Computed values

According to PET-OMat-S (machine-learned potential), a (110)-oriented surface of WRu3CoSi5 (space group P4mm, #99) (thickness t = 8.2 Å) has a surface energy of 1.27 J/m².
At the optB88-vdW level, C14N2H6SeS (space group P1, #1) (remark: doubtful: it includes the strain energy of another functional's geometry) shows an energy of mixing from C7NH3S and C7NH3Se in the P1 structure of 0.493 meV/atom.
According to HSE12s, Al4NAs3 (space group C2) has a density of states within about 0.4 eV of the Fermi level of 0.083 states/eV per atom.
At the r2SCAN meta-GGA level, Se substituting for I in Mo3S3I (space group R-3) (1 in 4) shows a lattice constant a of 9.646 Å, a lattice constant c of 10.53 Å, a mean distance from the doped site to its 3 nearest neighbours of 2.555 Å and a change in volume per atom of -1.977 %.
According to r²SCAN+rVV10, a neutral Cs vacancy in Cs2NaAsBr6 (space group Fm-3m) (30-atom cell, from the pure elements) (remark: doubtful: it includes the strain energy of another functional's geometry) has a formation energy of 5.59 eV.
At the HSE06 hybrid DFT level, P substituting for Se (site 2 of 2) in Nb2MoSe2Te4 (space group P3m1) (25% P) shows a density of states within about 0.4 eV of the Fermi level of 0.450 states/eV per atom.
At the DFT (PBEsol) level, a (010)-oriented surface of Hg2ZnS3 (space group Cmc21, #36) (thickness t = 10.5 Å) shows an electron affinity of 4.77 eV.
According to DFT (PBEsol), Pb-site Sb (Sb_Pb) (site 3 of 8) in Pb8S5Se3 (space group P1, #1) (site fraction 1/16) has a lattice constant a of 4.229 Å, a lattice constant b of 9.442 Å, a lattice constant c of 11.12 Å, a mean distance from the doped site to its 6 nearest neighbours of 2.828 Å and a change in volume per atom of -0.697 %.
According to MACE-MPA-0 (machine-learned potential), Hf5ScMn2Ru4 (space group I4/mmm, #139) has a volume of 16.6 Å³ per atom.
According to HSE06 hybrid DFT, CaLaAgTe3 (space group P21/m, #11) (remark: doubtful: it includes the strain energy of another functional's geometry) has a formation energy of -1.43 eV per atom.
At the SOGGA level, neutral antisite Pt on the Rh sublattice (Pt_Rh) (site 1 of 2) in RuRh2Pt (space group I-4m2, #119) (32-atom simulation cell, with respect to the elemental phases) (remark: doubtful: it includes the strain energy of another functional's geometry) shows a formation energy of -0.13 eV.
At the vdW-DF-C09 level, TiAl6 (space group C2/m, #12) shows a density of states within about 0.4 eV of the Fermi level of 0.642 states/eV per atom.
According to HSE06 hybrid DFT, the (010) surface of Ta2NbP (space group Cmcm) (9.6 Å film) has a density of states within about 0.2 eV of the Fermi level of 0.572 states/eV per atom.
At the r²SCAN+SOC level, a neutral Nb vacancy (V_Nb) in Nb3Mo5 (space group Im-3m, #229) (Nb-rich case, periodic cell with 32 atoms) shows a formation energy of 4.71 eV.
According to r2SCAN meta-GGA, a neutral Fe vacancy in FePO4 (space group P-1) (36-atom cell) (remark: doubtful) has a mean outward shift of the defect site's first shell of neighbours of 0.019 Å and a largest shift of a host atom of 0.344 Å.
According to PBEsol+DMFT, neutral antisite La on the Sr sublattice (La_Sr) in SrLaTi2O6 (space group Pmn21, #31) (cell size N_atoms = 40) has a largest lasting moment of a d shell in the paramagnet of 0.258 μB and a largest instantaneous moment of a d shell of 1.299 μB.
At the MS-B86bl level, neutral interstitial Ga (Ga_i) in GaAl4B3P8 (space group Cm, #8) (32-atom simulation cell, with respect to the elemental phases) (remark: doubtful: it includes the strain energy of another functional's geometry) shows a formation energy of 3.30 eV.
According to r2SCAN meta-GGA, neutral antisite Pd on the Ge sublattice (Pd_Ge) in Zr3Pd4Ge2Si2 (space group C2/m, #12) (cell size N_atoms = 33) has a density of states within about 0.4 eV of the Fermi level of 0.418 states/eV per atom.
According to r2SCAN meta-GGA, a (110)-oriented surface of Sc2PdCuAl4 (space group Amm2, #38) (thickness t = 8.8 Å) has a density of states within about 0.2 eV of the Fermi level of 0.546 states/eV per atom.
According to r2SCAN meta-GGA, a (11-20)-oriented surface of AgBr3 (space group R-3m, #166) (thickness t = 6.3 Å) has an electron affinity of 5.50 eV.
According to r²SCANh, O-site N (N_O) (next to 2 Zr) in Pb2ZrTiO6 (space group Cm, #8) (site fraction 1/18) has a calculated gap between filled and empty levels of 1.488 eV, a net spin moment of the cell of 1 μB and a largest spin moment on one atom of 0.708 μB.
At the PBEsol+DMFT level, Au substituting for Ni (site 1 of 3) in Ni7Sn (space group P-6m2) (1 in 21) shows a largest lasting moment of a d shell in the paramagnet of 0.332 μB and a largest instantaneous moment of a d shell of 1.048 μB.
According to r2SCAN meta-GGA, a (100)-oriented surface of Ca2Pt2In (space group C2/c, #15) (thickness t = 14.5 Å) has a calculated band gap of 0.00 eV.
At the DFT (PBEsol) level, a neutral H interstitial defect (H_i) in Zr4C2NO (space group R-3m, #166) (cell size N_atoms = 32) shows a density of states within about 0.4 eV of the Fermi level of 0.298 states/eV per atom.